First-principles data

[rev-vdW-DF2] the reaction Mo((CH3)3CN)2(N(CH3)2)* → Mo((CH3)3CN)(N(CH3)2)* + (CH3)3CN* on Mo/N-terminated β-Mo2N(001) (remark: the program warned about an electronic state; the barrier may be too low, as DFT didn't follow the whole path): Mo-N distance in the transition state (breaking bond) = 2.83 Å, magnitude of the transition state's imaginary frequency (rigid slab) = 44 cm-1, net Bader charge on the adsorbate in the transition state = -1.17 e, zero-point correction to the forward barrier = -0.01 eV